Q: What does rev-vdW-DF2 give for As4O2SeS3 in Cm?
A: The heat of formation is -0.50 eV per atom.

Q: What does r²SCAN give for AlInO2Sr6 in #225?
A: The heat of formation is -1.38 eV per atom.